DFT results

- Y3Te2Se (space group I4/mmm), (110) surface, 8.9 Å film: LDA density of states N(E) averaged over approximately E_F ± 0.2 eV 0.565 states/eV per atom